## polar orthorhombic (Pca21) ZrO2 with Se on 1.56% of the anion sites, stress-free, Zr32O63Se cell, single domain, axis 1 the long one and 3 along the polarization as counted from fluorite
r2SCAN+rVV10 results
clamped-ion piezoelectric coefficient e33: 0.63 C/m2
internal-strain part of the piezoelectric stress constant e33: -2.31 C/m2
clamped-ion component C33 of the elastic tensor: 409 GPa

## Ga-N scission by HO2⁻(aq) (no O-O scission in the anion, GaN modeled as the cluster Ga(OH)2(H2O)-NHGa(OH)2(H2O)), 3 further explicit waters, etchant at 1 mol/L, a path on which the metal first binds the new group
ωB97M-V/C-PCM//B3LYP-D4 results
remark: this method missed its lab check; the metal has fewer neighbors than in many solids, so may react far more easily than its film; the metal may hold too few waters; ωB97M-V's barriers on metals are below measured ones; forms with a further bridge, which can be much lower, were left out
ΔG‡ at 25 °C (maximum rise in G from the reactants or any prior minimum): 64.7 kJ/mol
log10 of the Eyring rate constant per bond (s⁻¹) at 25 °C and 1 M etchant: 1.5